Simulation summary

Re substituting for Ta at a ⟨100⟩ edge dislocation in Ta [Im-3m] (b = ⟨100⟩, line direction ⟨011⟩, slip plane (011), defect spacing of 9.3 Å along the line) was studied in DFT-PBEsol, where its d_NN(Re) at the dislocation core equals 2.59 Å, its Löwdin atomic charge of Re at the dislocation core equals 0.14 e, its lowest-energy site to core center distance equals 1.2 Å and its excess Voronoi cell volume at its preferred segregation site in the solute-free core equals -9.6 %.